First-principles data

a 2-atom Ag cluster on Si(111), with one H on each top Si atom, lowest heaped or upright form by r²SCAN+rVV10 -> smallest Ag-Ag separation within the cluster 2.54 Å, d_min to surface H 1.87 Å, total Bader charge of the cluster -0.04 e, Σm_Hirshfeld over the cluster atoms (spin only) 0.0 μ_B, adhesion energy relative to the free cluster frozen in its supported geometry (positive = bound) 0.77 eV